Li5Pd (P-62m), on the lattice of Mg5Pd | revTPSS | DOS within ~0.2 eV of E$_{F}$ 0.358 states/eV per atom
TiCo2Ge (Fm-3m), -1% biaxial strain in the (110) plane | r2SCAN | DOS within ~0.2 eV of E$_{F}$ 0.206 states/eV per atom | average v$_{F}$ 4.291 10⁵ m/s | spin polarization ratio near the Fermi energy 99.94 % | largest atomic spin magnetic moment 1.176 Bohr magnetons | strain energy per atom 3.084 meV/atom | ⟨σ$_{∥}$⟩ (tension positive) -4.115 GPa
CuNi$_{4}$AlP (P4/mmm), fixed PdNi$_{4}$AlP cell | HISS | DOS within ~0.2 eV of E$_{F}$ 0.295 states/eV per atom
YZr$_{2}$Ni$_{2}$ (I4/mmm) | optB86b-vdW | DOS within ~0.2 eV of E$_{F}$ 0.894 states/eV per atom